Calculated properties

compound & case & method & remark & quadrupole coupling C_Q of ¹⁷O [MHz] \\
\hline
a-InGaZnO₄ (low density, 5.24 g/cc) & O atom (bonded to 1 In, 1 Ga and 1 Zn; 3.19 Å from the defect) at an O vacancy (charge 0; the missing O was bonded to 1 Ga and 2 Zn; nearest metals Ga at 1.6 Å, Zn at 1.7 Å, Zn at 2.1 Å, Zn at 2.9 Å and Ga at 3.0 Å) & LAK on r²SCAN geometries & such values missed their lab check; a learned potential made the glass; includes a lasting rearrangement of the glass & 3.72 \\